Calculated properties

fluorinated monoclinic ZrO2(-111), with 18.0 F per nm², reaction ZrCl* + F* + SiCl4(g) → ZrCl2* + SiFCl3(g) at a top Zr atom (originally bonded to 6 F; already out on the surface, 6.4 Å from its lattice site), in a rebuilt form of the surface, 1.33 nm² cell by r2SCAN+rVV10 (remark: not checked against measurements; the surface has many rebuilt forms, and lower ones may exist; the surface is metastable, as it has a lower form) -> reaction energy of the ligand's uptake -0.30 eV